Relaxed structures from a DFT study of these cases:
- C on O's site with added H near the interface of amorphous Al2O3 on amorphous InGa3Zn2O8
- C on O's site near the interface of amorphous Al2O3 on amorphous InGa3Zn2O8

They can include metastable forms and reference structures, such as a clean host or a free molecule. Learned potentials proposed many of the starting structures, and made any amorphous part.

A periodic cell (Al52CGa30HIn10O157Zn20, charge +5), relaxed in r2SCAN:
271
Lattice="11 0 0 0 11 0 0 0 25.3497" pbc="T T T"
Ga 8.257 3.908 0.249
O 7.771 9.386 0.226
O 0.238 9.903 0.298
In 2.443 3.907 0.473
Zn 7.327 0.297 0.621
O 5.503 7.171 0.617
Zn 3.561 0.737 0.731
Ga 9.515 9.131 0.906
Ga 5.487 5.226 0.966
Ga 3.423 7.316 0.971
O 8.867 5.488 1.095
O 5.776 3.221 1.215
O 3.634 5.456 1.183
In 10.914 6.209 1.207
O 1.494 7.729 1.185
O 8.969 2.859 1.6
Zn 10.906 2.884 1.708
O 0.348 1.015 1.764
O 2.966 2.321 1.752
Zn 1.442 9.647 1.881
O 3.191 10.35 2.005
O 8.968 10.552 2.14
O 6.253 0.394 2.267
O 0.735 4.508 2.31
O 9.819 7.808 2.289
Ga 6.076 2.158 2.642
Zn 8.224 6.461 2.682
O 3.935 7.865 2.745
O 6.02 5.548 2.777
O 7.204 8.048 3.045
Ga 10.281 0.387 3.128
Zn 8.717 3.816 3.203
Ga 5.594 7.311 3.349
Ga 2.861 1.993 3.517
In 7.331 10.041 3.48
O 0.368 9.834 3.591
Ga 3.892 9.987 3.614
O 4.678 2.61 3.905
O 7.342 2.59 3.918
Zn 4.797 4.655 3.93
O 0.903 6.77 3.921
Ga 10.628 8.086 3.918
Ga 1.23 4.862 4.046
O 10.095 1.883 4.248
O 8.82 5.368 4.244
Zn 2.775 7.162 4.241
O 5.491 9.756 4.494
O 2.962 0.47 4.557
O 1.758 2.971 4.58
O 3.091 5.242 4.617
O 8.722 10.746 4.943
O 3.029 8.907 5.024
Ga 8.403 1.616 5.112
Zn 1.504 10.15 5.088
O 5.228 7.126 5.207
Ga 5.578 2.543 5.556
O 10.024 8.147 5.627
O 6.05 4.308 5.663
Zn 10.939 2.812 5.817
O 0.553 4.743 5.821
O 6.722 1.185 5.958
Ga 4.679 8.764 5.956
In 8.09 5.038 6.164
In 2.51 3.949 6.408
O 8.89 2.93 6.458
Zn 10.929 6.508 6.472
Zn 5.093 5.782 6.59
Zn 2.831 0.803 6.728
In 9.281 9.714 6.73
O 4.151 2.356 6.818
O 1.254 10.61 6.897
O 4.577 10.454 6.986
O 1.453 7.514 7.085
Ga 6.367 10.911 7.197
O 7.293 9.348 7.348
O 1.285 2.4 7.356
O 9.458 5.834 7.487
O 3.638 5.097 7.686
O 6.704 5.919 7.723
O 4.513 8.039 7.755
Ga 1.159 9.089 7.903
O 9.474 0.43 8.036
Zn 2.888 6.898 8.157
In 8.469 2.231 8.409
O 6.45 1.225 8.587
Ga 4.747 2.04 8.604
O 10.398 9.099 8.62
Ga 4.161 9.78 8.735
In 6.465 7.868 8.767
O 3.589 0.704 9.061
Ga 0.86 2.394 9.127
Zn 9.729 5.113 9.191
O 2.437 9.238 9.24
Ga 6.384 4.899 9.251
O 5.053 3.595 9.492
O 7.91 3.949 9.537
O 10.294 3.21 9.559
O 2.174 5.895 9.646
Ga 3.543 4.692 9.765
O 5.692 9.648 9.785
Ga 9.948 10.898 9.783
O 5.279 6.278 9.92
O 2.374 3.114 9.975
O 8.025 7.375 10.024
Ga 9.739 7.983 9.981
O 0.599 0.834 10.335
Zn 2.334 10.889 10.295
Zn 6.716 0.249 10.381
O 8.565 1.071 10.446
O 10.52 6.42 10.434
H 2.828 2.523 10.591
O 9.853 9.539 11.09
In 8.984 2.917 11.385
In 1.328 6.168 11.476
Ga 4.518 6.693 11.592
O 3.674 5.037 11.687
Zn 7.875 6.538 11.805
O 5.875 1.015 11.907
O 3.135 10.336 11.906
O 2.91 7.506 12.042
O 8.296 4.678 12.215
Ga 0.881 1.19 12.376
O 6.016 7.185 12.444
Zn 4.839 10.556 12.553
O 3.606 2.306 12.694
O 10.568 2.475 12.728
Ga 2.144 9.032 12.729
C 2.37 2.429 12.804
Ga 9.883 9.191 12.928
O 0.457 8.091 13.013
O 8.441 7.979 13.088
O 0.27 5.502 13.167
O 0.799 10.549 13.208
O 1.878 3.514 13.286
Zn 4.196 4.223 13.332
Ga 6.197 1.938 13.421
O 6.05 3.75 13.624
O 8.054 2.074 13.658
Al 0.009 3.888 13.83
Al 7.808 4.207 13.845
Ga 6.72 8.251 13.769
O 6.145 10.016 13.912
Al 0.417 6.85 14.3
O 2.843 9.116 14.512
O 9.433 10.149 14.465
O 9.404 4.109 14.679
Ga 9.081 0.98 14.821
O 7.362 5.711 14.781
O 4.07 5.686 14.93
Al 1.588 10.398 14.915
O 5.4 1.428 15.097
O 2.005 1.006 15.177
O 1.919 6.658 15.151
Al 3.539 7.547 15.204
O 5.542 7.617 15.196
O 10.157 7.275 15.432
O 0.788 4.074 15.522
Al 6.143 10.868 15.483
O 3.16 3.327 15.625
Al 5.738 5.747 15.601
Al 2.468 4.993 15.697
O 10.354 1.901 15.844
Al 8.604 6.487 15.822
Al 1.511 2.459 15.879
O 8.051 8.251 16.044
Al 9.727 9.028 15.975
O 0.432 9.672 16.025
O 7.778 0.309 16.056
Al 4.669 2.674 16.209
Al 9.635 3.514 16.397
O 5.709 4.107 16.478
O 5.444 9.751 16.623
Al 6.432 8.209 16.782
O 7.991 2.828 17.038
O 8.864 5.146 16.99
O 3.684 7.769 17.024
O 6.567 6.358 17.19
Al 7.193 4.383 17.423
O 2.703 10.404 17.354
O 2.389 5.248 17.469
Al 7.836 1.177 17.614
Al 4.065 9.396 17.646
O 4.253 1.87 17.719
O 1.525 2.43 17.701
Al 0.979 9.679 17.714
O 10.383 3.49 18.139
Al 2.586 6.883 18.129
O 10.062 9.159 18.103
Al 2.645 1.044 18.161
O 1.29 8.048 18.262
O 6.441 0.528 18.431
Al 1.113 4.339 18.39
O 9.321 0.856 18.508
O 6.711 8.491 18.512
O 0.835 0.199 18.638
Al 10.87 1.791 18.565
O 0.087 5.785 18.577
Al 9.415 5.098 18.945
Al 7.164 6.787 18.971
Al 10.649 7.488 18.989
O 7.451 4.762 19.125
O 8.914 6.881 19.064
Al 5.115 1.498 19.302
O 4.488 9.353 19.393
Al 9.447 10.301 19.392
Al 6.342 9.95 19.594
O 3.385 6.74 19.684
O 3.317 0.917 19.793
O 1.874 4.222 20.04
O 5.878 6.373 20.117
O 0.469 1.924 20.246
O 5.992 2.791 20.211
O 7.973 10.186 20.263
Al 0.963 0.165 20.541
Al 4.808 7.756 20.53
Al 6.106 4.609 20.572
O 9.784 4.716 20.645
O 2.062 9.752 20.612
O 5.545 0.33 20.669
O 0.105 7.504 20.702
Al 2.93 5.465 20.819
O 10.427 10.341 20.82
Al 3.754 10.43 20.814
O 6.184 8.781 21.192
Al 1.308 3.03 21.27
O 4.335 4.53 21.369
Al 1.656 8.179 21.533
Al 6.6 1.653 21.611
Al 0.026 5.828 21.558
O 3.607 8.286 21.792
O 1.801 6.29 21.889
Al 7.571 9.622 21.91
O 8.276 2.355 21.974
O 7.177 4.866 22.029
Al 8.856 4.22 22.102
O 0.98 0.447 22.32
O 2.663 2.458 22.293
O 0.425 4.028 22.38
Al 10.582 10.22 22.648
O 3.853 10.927 22.585
Al 4.124 3.367 22.7
O 9.049 9.074 22.739
O 6.976 0.114 22.77
O 9.746 5.976 22.805
O 5.601 2.416 22.885
O 0.793 8.854 23.039
Al 2.446 0.852 23.111
O 4.988 6.422 23.232
Al 6.546 5.777 23.419
Al 4.194 7.928 23.423
Al 9.238 7.471 23.548
Al 8.724 1.762 23.6
Al 5.352 10.834 23.559
O 9.285 3.603 23.923
O 9.985 0.547 23.953
O 7.547 7.138 23.977
O 5.433 9.122 24.017
Al 0.058 3.99 24.073
O 4.029 3.47 24.465
O 2.904 8.049 24.612
O 2.121 0.548 24.773
Al 5.699 2.607 24.785
O 6.617 4.604 24.798
Al 1.068 8.408 24.777
O 7.515 1.972 24.886
O 5.181 0.832 25.005
O 0.915 5.207 24.982
O 10.268 7.724 24.976
Al 6.579 8.209 25.037
O 0.565 2.629 25.085
Al 0.413 0.766 25.283

A periodic cell (Al52CGa30HIn10O157Zn20, charge +5), relaxed in r2SCAN:
271
Lattice="11 0 0 0 11 0 0 0 25.3497" pbc="T T T"
Ga 8.246 3.896 0.238
O 7.751 9.379 0.235
O 0.238 9.906 0.282
In 2.453 3.908 0.43
Zn 7.241 0.279 0.579
O 5.493 7.165 0.609
Zn 3.557 0.721 0.731
Ga 9.512 9.131 0.902
Ga 5.48 5.222 0.968
Ga 3.422 7.326 0.977
O 8.864 5.475 1.102
O 5.778 3.22 1.197
O 3.626 5.455 1.17
In 10.915 6.207 1.223
O 1.489 7.722 1.187
O 8.984 2.85 1.579
O 0.369 1.015 1.749
O 2.968 2.33 1.716
Zn 10.921 2.887 1.689
O 3.271 10.178 1.831
Zn 1.449 9.664 1.859
O 8.978 10.538 2.146
O 6.239 0.406 2.266
O 0.719 4.504 2.346
O 9.829 7.811 2.301
Ga 6.072 2.175 2.643
Zn 8.236 6.47 2.679
O 6.006 5.537 2.786
O 3.933 7.819 2.776
Ga 10.295 0.39 3.104
O 7.201 8.034 3.053
Zn 8.722 3.833 3.164
Ga 5.6 7.294 3.383
Ga 2.861 2.037 3.488
Ga 3.916 9.931 3.504
In 7.327 10.036 3.451
O 0.392 9.85 3.577
O 4.67 2.643 3.895
O 7.347 2.623 3.899
Ga 10.664 8.111 3.917
Zn 4.79 4.678 3.969
O 0.902 6.758 3.957
Ga 1.223 4.851 4.076
O 8.799 5.364 4.243
O 3.024 0.433 4.316
O 10.096 1.849 4.258
Zn 2.766 7.162 4.291
O 5.489 9.725 4.46
O 1.765 2.948 4.628
O 3.078 5.236 4.694
O 3.017 8.921 5.027
Zn 1.603 10.304 5.01
O 8.653 10.75 4.957
Ga 8.376 1.626 5.088
O 5.204 7.115 5.235
Ga 5.484 2.535 5.579
O 10.065 8.165 5.633
O 5.955 4.304 5.713
Zn 10.92 2.807 5.817
O 0.533 4.723 5.847
Ga 4.665 8.788 5.936
O 6.682 1.221 5.95
In 8.024 5.02 6.137
O 8.876 2.923 6.442
In 2.487 3.988 6.473
Zn 10.893 6.494 6.468
Zn 5.01 5.812 6.663
In 9.253 9.716 6.704
O 1.194 10.656 6.814
O 4.086 2.38 6.862
O 4.566 10.475 6.989
Zn 2.647 0.907 7.099
O 1.446 7.438 7.159
Ga 6.357 10.916 7.159
O 7.282 9.361 7.381
O 1.29 2.453 7.489
O 9.405 5.815 7.456
O 6.676 5.899 7.708
O 3.504 5.191 7.846
O 4.553 8.048 7.751
Ga 1.151 9.104 7.762
O 9.485 0.42 8.007
Zn 2.887 7.052 8.32
In 8.459 2.193 8.385
O 10.428 9.103 8.54
O 6.428 1.2 8.587
Ga 4.756 2.042 8.635
Ga 4.183 9.775 8.708
In 6.488 7.842 8.789
O 3.506 0.774 9.047
O 2.423 9.323 9.108
Ga 6.351 4.859 9.229
Zn 9.589 5.042 9.153
Ga 0.859 2.643 9.263
O 4.982 3.592 9.516
O 7.827 3.871 9.518
O 10.148 3.148 9.568
Ga 9.982 10.891 9.738
Ga 3.566 4.782 9.816
O 5.644 9.621 9.841
O 8.157 7.373 9.944
Ga 9.9 7.894 9.852
O 5.413 6.251 9.975
O 1.888 3.91 10.087
O 10.714 6.31 10.191
O 2.815 6.639 10.209
Zn 2.296 10.869 10.281
Zn 6.719 0.206 10.374
O 0.621 0.908 10.373
O 8.558 0.962 10.439
O 10.01 9.466 11
In 1.334 5.621 11.326
In 8.899 2.811 11.426
Zn 7.738 6.521 11.647
Ga 4.353 6.757 11.573
O 5.782 1.034 11.825
O 3.689 5.012 11.769
O 3.024 10.258 11.912
O 8.331 4.71 12.117
Ga 0.963 1.315 12.297
O 5.993 7.175 12.311
Zn 4.785 10.547 12.454
O 10.608 2.531 12.648
C 2.429 2.518 12.83
Ga 9.767 9.029 12.76
O 3.657 2.368 12.878
O 3.363 7.559 12.968
O 8.362 7.932 13.017
Ga 2.213 9.039 12.989
O 0.218 5.522 13.089
O 0.492 8.249 13.098
O 1.872 3.59 13.287
O 8.107 1.789 13.402
Ga 6.24 1.898 13.354
Zn 4.326 4.278 13.381
O 6.177 3.712 13.583
O 1.013 10.896 13.573
Ga 6.615 8.227 13.652
Al 10.976 3.9 13.8
Al 7.813 4.404 13.76
O 6.11 10.018 13.83
H 0.105 10.658 13.892
Al 0.451 6.851 14.227
O 9.618 10.162 14.263
O 9.333 4 14.586
Ga 9.09 0.982 14.741
O 7.368 5.802 14.743
O 2.922 9.227 14.734
O 4.123 5.632 14.933
Al 3.596 7.486 14.902
O 5.434 1.445 15.049
O 1.925 6.639 15.109
O 5.589 7.63 15.143
O 10.133 7.24 15.319
Al 6.135 10.859 15.414
O 0.711 4.106 15.509
O 3.114 3.342 15.61
Al 5.76 5.789 15.635
Al 1.914 10.357 15.575
O 10.421 1.886 15.729
Al 2.475 5.017 15.691
Al 9.777 9.004 15.725
O 2.186 0.996 15.937
Al 8.563 6.528 15.884
O 7.821 0.244 15.957
Al 1.453 2.533 15.967
O 8.128 8.339 16.038
Al 4.653 2.686 16.162
O 0.369 9.681 16.157
Al 9.645 3.49 16.341
O 5.728 4.121 16.462
O 5.443 9.761 16.583
Al 6.485 8.265 16.735
O 8.004 2.734 16.931
O 8.857 5.09 16.911
O 3.785 7.634 16.958
O 6.685 6.419 17.123
Al 7.236 4.272 17.383
O 2.647 10.143 17.352
O 2.382 5.215 17.462
Al 7.857 1.096 17.556
O 4.267 1.85 17.647
Al 4.099 9.245 17.61
O 1.482 2.556 17.792
Al 2.604 1.007 17.941
Al 0.869 9.564 17.907
O 10.278 3.439 18.129
Al 2.658 6.836 18.087
O 1.299 7.911 18.261
O 6.455 0.494 18.389
Al 1.13 4.312 18.422
O 10.144 9.091 18.395
O 9.329 0.797 18.479
O 6.748 8.506 18.477
O 0.868 0.229 18.593
Al 10.853 1.792 18.599
O 0.056 5.703 18.604
Al 7.175 6.788 18.926
Al 9.403 5.011 18.962
O 8.91 6.8 19.045
Al 10.649 7.405 19.044
O 7.451 4.683 19.073
Al 5.083 1.456 19.237
O 4.497 9.287 19.363
Al 9.427 10.296 19.469
O 3.3 0.833 19.635
Al 6.338 9.93 19.584
O 3.407 6.706 19.678
O 1.874 4.224 20.073
O 5.895 6.343 20.055
O 5.962 2.751 20.175
O 0.442 1.923 20.273
O 7.941 10.212 20.299
Al 0.976 0.176 20.53
Al 6.102 4.575 20.528
Al 4.814 7.717 20.522
O 5.512 0.298 20.624
O 2.021 9.713 20.556
O 9.775 4.67 20.674
Al 3.728 10.399 20.742
Al 2.937 5.459 20.83
O 0.092 7.446 20.751
O 10.418 10.403 20.865
O 6.194 8.736 21.175
Al 1.316 3.018 21.278
O 4.352 4.522 21.35
Al 1.646 8.154 21.537
Al 6.578 1.618 21.573
Al 0.041 5.78 21.596
O 3.6 8.289 21.768
O 1.824 6.281 21.916
Al 7.556 9.593 21.924
O 8.252 2.329 21.959
O 7.159 4.85 22.002
Al 8.821 4.181 22.099
O 1.014 0.432 22.314
O 2.689 2.435 22.259
O 0.465 4.027 22.4
O 3.848 10.903 22.536
Al 4.139 3.353 22.668
O 9.048 9.062 22.742
Al 10.593 10.225 22.658
O 6.951 0.092 22.754
O 9.755 5.944 22.84
O 5.6 2.389 22.862
O 0.793 8.848 23.04
Al 2.472 0.844 23.097
O 4.987 6.427 23.19
Al 6.538 5.771 23.394
Al 4.178 7.923 23.404
Al 9.24 7.457 23.547
Al 5.33 10.819 23.532
Al 8.71 1.742 23.584
O 9.99 0.547 23.939
O 9.271 3.579 23.904
O 7.541 7.131 23.963
O 5.422 9.111 24.002
Al 0.035 3.999 24.075
O 4.037 3.469 24.432
O 2.896 8.028 24.602
O 2.129 0.564 24.758
Al 5.697 2.6 24.763
O 6.614 4.603 24.781
Al 1.066 8.397 24.777
O 7.504 1.963 24.872
O 5.179 0.818 24.985
O 0.899 5.203 24.997
O 10.257 7.723 24.984
Al 6.568 8.199 25.024
O 0.559 2.633 25.074
Al 0.419 0.77 25.264

A periodic cell (Al52CGa30HIn10O157Zn20, charge +5), relaxed in r2SCAN:
271
Lattice="11 0 0 0 11 0 0 0 25.3497" pbc="T T T"
O 7.771 9.4 0.221
Ga 8.253 3.935 0.261
O 0.248 9.928 0.306
In 2.447 3.937 0.46
O 5.499 7.169 0.589
Zn 7.373 0.327 0.657
Zn 3.562 0.767 0.775
Ga 9.52 9.159 0.895
Ga 5.484 5.241 0.983
Ga 3.429 7.336 0.983
O 8.86 5.525 1.073
O 5.773 3.255 1.219
O 3.631 5.473 1.189
In 10.91 6.24 1.207
O 1.502 7.755 1.184
O 8.977 2.89 1.601
Zn 10.919 2.919 1.734
O 0.344 1.047 1.792
O 2.959 2.366 1.751
Zn 1.444 9.676 1.898
O 3.218 10.315 1.972
O 8.956 10.606 2.1
O 6.242 0.454 2.266
O 0.718 4.561 2.321
O 9.811 7.843 2.271
Ga 6.064 2.213 2.665
Zn 8.21 6.492 2.667
O 6.018 5.59 2.79
O 3.936 7.864 2.751
O 7.191 8.086 3.015
Ga 10.242 0.434 3.145
Zn 8.735 3.839 3.214
Ga 5.591 7.353 3.38
In 7.318 10.079 3.445
Ga 2.851 2.09 3.525
O 0.345 9.882 3.582
Ga 3.906 10.072 3.613
O 4.668 2.688 3.913
O 7.32 2.665 3.937
O 0.916 6.842 3.901
Ga 10.62 8.133 3.896
Zn 4.79 4.727 3.961
Ga 1.223 4.944 4.049
O 10.064 1.964 4.239
O 8.798 5.411 4.226
Zn 2.773 7.248 4.272
O 2.982 0.544 4.494
O 5.504 9.812 4.476
O 1.739 3.067 4.573
O 3.089 5.325 4.667
O 8.704 10.827 4.873
O 3.045 8.992 5.033
Zn 1.542 10.277 5.026
Ga 8.378 1.692 5.134
O 5.235 7.201 5.237
Ga 5.531 2.611 5.586
O 9.916 8.155 5.557
O 5.971 4.394 5.697
Zn 10.912 2.914 5.791
O 0.526 4.841 5.816
O 6.709 1.279 6.003
Ga 4.709 8.861 5.97
In 8.011 5.12 6.13
In 2.489 4.07 6.426
O 8.863 3.026 6.459
Zn 10.869 6.588 6.462
Zn 4.996 5.885 6.644
In 9.178 9.731 6.64
O 4.101 2.495 6.83
O 1.14 10.758 6.791
Zn 2.719 0.933 6.9
O 4.582 10.53 6.979
O 1.378 7.622 7.079
Ga 6.355 10.995 7.239
O 1.276 2.536 7.326
O 7.208 9.377 7.324
O 9.37 5.931 7.449
O 6.623 5.983 7.736
O 3.458 5.324 7.778
O 4.519 8.132 7.773
Ga 1.111 9.258 7.815
O 9.23 0.444 7.935
Zn 2.813 7.198 8.22
In 8.398 2.299 8.404
O 10.331 9.15 8.446
O 6.377 1.317 8.629
Ga 4.676 2.138 8.644
Ga 4.116 9.898 8.742
In 6.426 7.924 8.804
O 3.474 0.801 8.902
Ga 0.791 2.537 9.078
Zn 9.524 5.115 9.128
O 2.371 9.411 9.151
Ga 6.343 4.947 9.253
O 10.17 3.252 9.523
O 4.925 3.722 9.472
O 7.824 3.988 9.562
Ga 9.966 10.94 9.612
Ga 3.573 5.018 9.735
Ga 9.731 7.984 9.78
O 5.656 9.723 9.827
O 0.564 0.878 9.901
O 8.048 7.303 9.947
O 1.888 3.894 9.964
O 5.285 6.296 10.005
O 2.701 6.691 10.081
O 10.551 6.409 10.216
Zn 2.277 0.087 10.383
Zn 6.757 0.319 10.365
O 8.593 1.081 10.428
H 2.315 3.285 10.629
O 9.787 9.523 10.87
O 3.046 2.023 11.168
In 1.245 6.029 11.306
In 9.189 2.791 11.433
Ga 4.571 6.704 11.724
O 3.568 5.085 11.773
Zn 8.095 6.476 11.752
O 3.275 10.132 11.751
O 5.871 0.946 11.927
O 8.611 4.605 12.27
C 2.883 1.93 12.413
O 6.263 6.975 12.411
Zn 5.013 10.29 12.355
Ga 10.126 9.265 12.664
O 0.751 10.391 12.724
O 0.687 7.916 12.777
Ga 2.26 9.063 12.816
O 10.843 2.452 12.868
O 3.586 7.631 12.971
O 8.667 7.978 13.016
Ga 1.193 1.116 13.061
O 0.417 5.34 13.069
O 3.72 2.364 13.252
Zn 4.353 4.252 13.259
Ga 6.212 1.893 13.401
O 6.168 3.714 13.522
O 8.138 2.055 13.632
Ga 6.887 8.132 13.689
Al 7.867 4.165 13.815
O 6.279 9.9 13.839
Al 10.87 3.902 13.879
Al 0.584 6.758 14.133
O 9.556 10.161 14.274
O 2.795 9.188 14.655
Ga 9.137 0.935 14.796
O 9.401 4.143 14.812
O 7.422 5.652 14.776
O 1.659 0.917 14.94
O 4.167 5.543 14.909
Al 3.636 7.482 14.861
O 5.516 1.368 15.125
O 2.015 6.566 15.068
O 5.659 7.543 15.145
O 10.265 7.167 15.22
O 0.978 3.977 15.258
Al 6.237 10.773 15.399
Al 5.802 5.713 15.605
Al 9.761 8.918 15.557
Al 1.866 10.304 15.569
O 3.196 3.195 15.715
Al 2.574 4.925 15.668
Al 8.754 6.342 15.751
O 10.322 1.897 15.882
Al 1.549 2.41 15.852
O 7.866 0.215 16.026
O 8.192 8.131 16.013
Al 4.746 2.594 16.241
O 0.322 9.634 16.181
Al 9.551 3.422 16.505
O 5.754 4.05 16.466
O 5.527 9.688 16.559
Al 6.525 8.146 16.736
O 3.693 7.737 16.905
O 7.963 2.759 17.11
O 8.867 5.101 17.056
O 2.79 10.486 17.128
O 6.57 6.306 17.219
O 2.325 5.218 17.429
Al 7.18 4.352 17.468
Al 4.105 9.339 17.534
Al 7.871 1.073 17.609
O 1.532 2.293 17.635
O 4.291 1.817 17.761
Al 0.672 9.535 17.923
Al 2.626 6.874 18.044
O 10.442 3.439 18.138
Al 2.675 1.003 18.205
O 1.288 7.972 18.294
O 6.472 0.459 18.436
Al 1.086 4.37 18.432
O 9.367 0.795 18.523
O 6.769 8.474 18.478
O 10.062 9.079 18.514
Al 10.926 1.723 18.55
O 0.029 5.758 18.649
O 0.922 0.119 18.658
Al 9.373 5.059 19.036
Al 7.152 6.776 18.985
Al 10.596 7.428 19.147
O 7.452 4.684 19.167
O 8.876 6.809 19.201
Al 5.145 1.431 19.329
O 4.472 9.315 19.312
O 3.394 6.701 19.631
Al 6.341 9.901 19.59
Al 9.405 10.328 19.562
O 3.317 0.843 19.82
O 1.886 4.197 20.037
O 5.865 6.325 20.099
O 0.528 1.898 20.224
O 6 2.728 20.236
O 7.919 10.228 20.355
Al 4.795 7.71 20.492
Al 0.992 0.154 20.601
Al 6.107 4.562 20.581
O 2.034 9.708 20.64
O 5.527 0.259 20.678
O 9.803 4.639 20.706
Al 2.951 5.446 20.794
O 0.09 7.453 20.824
Al 3.755 10.345 20.846
O 10.416 10.43 20.933
O 6.181 8.723 21.151
Al 1.337 3.001 21.284
O 4.347 4.501 21.345
Al 6.597 1.602 21.642
Al 0.063 5.767 21.638
Al 1.65 8.156 21.581
O 3.631 8.305 21.764
O 1.857 6.271 21.898
O 8.269 2.321 22
O 7.171 4.85 22.036
Al 7.522 9.585 21.967
Al 8.828 4.177 22.132
O 2.702 2.441 22.286
O 1.009 0.472 22.366
O 0.498 4.022 22.41
O 3.851 10.898 22.611
Al 4.143 3.367 22.701
Al 10.585 10.242 22.721
O 6.942 0.089 22.803
O 9.04 9.067 22.762
O 5.609 2.409 22.897
O 9.765 5.936 22.861
Al 2.479 0.861 23.148
O 0.806 8.871 23.068
O 4.984 6.413 23.182
Al 6.54 5.778 23.418
Al 4.205 7.92 23.412
Al 8.729 1.764 23.633
Al 9.248 7.459 23.557
Al 5.334 10.83 23.605
O 9.291 3.587 23.925
O 9.989 0.555 23.992
O 7.546 7.14 23.965
O 5.449 9.107 24.003
Al 0.056 4.006 24.089
O 4.035 3.492 24.459
O 2.916 8.047 24.601
O 2.131 0.579 24.806
Al 5.698 2.616 24.798
O 6.619 4.612 24.795
Al 1.084 8.426 24.799
O 7.51 1.979 24.903
O 5.159 0.852 25.021
O 0.913 5.233 24.983
O 10.277 7.746 24.976
Al 6.592 8.211 25.043
O 0.567 2.653 25.104
Al 0.426 0.794 25.318
